First-principles data

the gas-phase protolysis RuOF4 + H2O2 → RuO(OOH)F3 + HF / ωB97X-D3(BJ) / Ru–O internuclear separation for the new bond in the first-listed product 1.86 angstrom / Mayer bond order of the new Ru-O bond in the first product 1.05 / partial atomic charge (Hirshfeld) on Ru in product 1 0.94 e / newly formed H–F bond distance in product 2 0.93 angstrom / Mayer bond index for the H-F bond formed in the second product 0.97
reactant complex of the gas-phase protolysis Ru(acac)2(CO)2 + HCOOH → Ru(HCOO)(acac)(CO)2 + Hacac, singlet; Hacac: acetylacetone (enol), acac: acetylacetonate / ωB97X-D3(BJ) / length of the Ru–O bond that is cleaved in the reaction 2.05 angstrom / Ru–O Mayer BO (bond cleaved in the reaction) 0.86 / length of the H–O bond that is cleaved in the reaction 1.00 angstrom / H–O Mayer BO (bond cleaved in the reaction) 0.89 / Ru–O distance (bond formed in the reaction) 4.06 angstrom / Mayer bond order for the ruthenium–oxygen bond established in the course of the reaction 0.00